PBEsol ΔSCF on r2SCAN+rVV10 geometries run on Ir(111), with a quarter layer of O in fcc hollows (2×2), C atom (bonded to H and 2 C, and to O of the surface) of intact adsorbed benzene, coverage 0.98 per nm² (remark: its lab check passed, but had no case like this; a bond of the surface opens) finished: BE(C 1s) relative to the Fermi edge with single-line experimental calibration = 285.47 eV
LAK on r2SCAN geometries run on In-Ga-Zn oxide (amorphous, 2:1:3 metal atomic ratio), O atom (bonded to 1 In and 3 Zn; 2.74 Å from the defect) at an O vacancy holding two H (charge 0; as two H on metals; the missing O was bonded to 1 In and 2 Zn; nearest metals Zn at 2.2 Å, In at 2.2 Å, Zn at 2.4 Å, In at 2.9 Å and Zn at 3.2 Å) (remark: such values missed their lab check; a learned potential made the glass) finished: ¹⁷O quadrupole coupling constant (C_Q) = -1.15 MHz
CCSD(T)//ωB97X-D3(BJ) run on cleavage of the Ir(CO)–I bond in gas-phase IrI(CO) (remark: not checked against measurements; a ground state's spin is unsure) finished: energy required to break the bond at T = 0 K = 2.18 eV
RPBE//rev-vdW-DF2 run on cyclo[CH2CH2CH2CH2CH] adsorbed on Mo/N-terminated β-Mo2N(001) (remark: the same calculation in rev-vdW-DF2 missed its lab check) finished: E_f (vs. CH4(g), H2(g)) = 4.92 eV
optB88-vdW//rev-vdW-DF2 run on SiBrI3(a) → SiBrI2(a) + I(a) on the Si-terminated (111) face of TiSi2, Strukturbericht C54 (remark: the same calculation in rev-vdW-DF2 missed its lab check) finished: ETS − EIS, with the adsorbed reactant as initial state = 0.12 eV, ETS relative to the gas-phase reactant = -0.72 eV
r2SCAN+rVV10 run on slab model of the orthorhombic Pca21 HfO2 (010) surface (free-standing, 6 cation layers), P ∥ c, 2 NH3(ads) per face, 26 Å² cell (remark: not checked against measurements) finished: bulk-referenced out-of-plane strain between cation planes 1 and 2 (labeled from the surface, two-face average) = -1.8 %, bulk-referenced out-of-plane strain between cation planes 2 and 3 (labeled from the surface, two-face average) = 0.1 %, bulk-referenced out-of-plane strain between cation planes 3 and 4 (labeled from the surface, two-face average) = -0.4 %
HSE run on wurtzite CdS (space group P63mc), W on Cd's site, with the pure elements as reservoirs (remark: a hybrid suits this metal reservoir poorly; not checked against measurements) finished: energy of defect formation with the Fermi level at the gap centre = 2.39 eV, favoured charge state with the Fermi energy at the middle of the band gap = 2 e, ΔEf(q = +3) with the Fermi energy at the VBM = -0.04 eV, ΔEf(q = +2) with the Fermi energy at the VBM = 0.16 eV, ΔEf(q = +1) with the Fermi energy at the VBM = 1.94 eV
transition-state theory on r2SCAN+rVV10 (no better than guessing on published processes) run on Si0.5Ge0.5(100)-(2×1), with one H on each dimer atom versus amorphous SiO2 with 4.1 OH per nm², initial uptake of PCl3 with no inhibitor, precursor partial pressure 10 Pa (remark: this method missed its lab check on sticking probabilities; first steps on ideal surfaces, not a film's selectivity; one patch of a glass that a learned potential made; the limits are for a further step that takes 1 s or no time; the slab has a lower form; this approach missed its lab check on selectivity; uptake on H-terminated SiGe may be too low) finished: lower limit of [log10 R_uptake(H-terminated SiGe) − log10 R_uptake(SiO2)] at 400 °C = -1.9, lower limit of [log10 R_uptake(H-terminated SiGe) − log10 R_uptake(SiO2)] at 500 °C = -2.3, lower limit of [log10 R_uptake(H-terminated SiGe) − log10 R_uptake(SiO2)] at 600 °C = -3.5, upper bound on the base-10 logarithm of the ratio of the uptake rate on hydrogen-passivated SiGe to that on SiO2 at 400 °C = -0.6, upper bound on the base-10 logarithm of the ratio of the uptake rate on hydrogen-passivated SiGe to that on SiO2 at 500 °C = -0.6, upper bound on the base-10 logarithm of the ratio of the uptake rate on hydrogen-passivated SiGe to that on SiO2 at 600 °C = -0.5
ωB97M-V//ωB97X-D3(BJ) run on gas-phase dissociation HMe-amd⁺ → CH3NC(CH3)NH⁺ (rearranged) + CH3, parent molecule: N,N'-dimethylacetamidine (remark: not checked against measurements) finished: dissociation energy D_0 = 1.83 eV
a collision-limit estimate on CCSD(T)//PBE0-D3(BJ) run on gas-phase reaction BCl2(NHiPr) → BCl2 + NHiPr (remark: not checked against measurements) finished: maximum possible log10 k∞ at 200 °C, k∞ in s⁻¹ = -40.4, maximum possible log10 k∞ at 300 °C, k∞ in s⁻¹ = -29.8, maximum possible log10 k∞ at 400 °C, k∞ in s⁻¹ = -22.4
RPBE//rev-vdW-DF2 run on the reaction Ni(CH2CHCH2)(Cp)* → Ni(CH2CHCH)(Cp)* + H* on Si-terminated NiSi2(111) finished: ETS − EIS, with the adsorbed reactant as initial state = 1.41 eV, ETS relative to the gas-phase reactant = 0.96 eV
rev-vdW-DF2 run on Co(acac) adsorbed on Co(0001), acac: acetylacetonate finished: net atoms-in-molecules (AIM) charge of the adsorbate = -0.73 e, adsorption-induced work function shift Δφ for a surface area of 0.85 nm² per adsorbate = -0.82 eV, highest adsorbate normal-mode frequency (harmonic approximation) = 3081 cm⁻¹
ωB97M-V/C-PCM//B3LYP-D4 run on the aqueous cleavage of the Si-O bond of C8H24O4Si4 (SMILES C[Si]1(C)O[Si](C)(C)O[Si:1](C)(C)[O:2][Si](C)(C)O1, between its mapped atoms) by acid hydrolysis with H3O⁺, 3 further explicit waters, etchant at 1 mol/L, associative path (remark: this method missed its lab check; probably too high, as the hydronium must stay beside the bond) finished: Gibbs free energy of the reactant complex relative to the separated reactants at 25 °C = 34.6 kJ/mol, Gibbs energy of the addition intermediate at 25 °C measured from the isolated reactants = 93.7 kJ/mol, ΔG(separated reactants → TS2) for Si–O bond cleavage with transfer of hydrogen at 25 °C = 99.5 kJ/mol, relative free energy of the product complex (PC) at 25 °C, with the sum of the isolated reactants set to zero = 49.2 kJ/mol
optB88-vdW//rev-vdW-DF2 run on the reaction SiH3F* → SiH2F* + H* on Si-terminated MnP-type RhSi(011) (axes b < a < c) (remark: not checked against measurements) finished: ΔEr (each adsorbed species calculated separately) = -0.86 eV
rev-vdW-DF2 run on IF5 adsorbed on bare Cu(111), coverage 1.14 per nm², intact (remark: the same calculation in r2SCAN+rVV10 missed its lab check; partly dissociated, with a bond stretched by over 18%) finished: adsorption energy E_ads (negative = exothermic) = -2.34 eV
r2SCAN with semicore states run on In-Ga-Zn oxide (amorphous, 2:2:1 metal atomic ratio), O atom (bonded to 1 In, 2 Ga and 1 Zn at 1.89 to 2.21 Å), defect-free, melt-quenched sample 5 (remark: such values missed their lab check; a learned potential made the glass; the sign means little, as η is near 1) finished: ¹⁷O quadrupole coupling constant (C_Q) = -1.36 MHz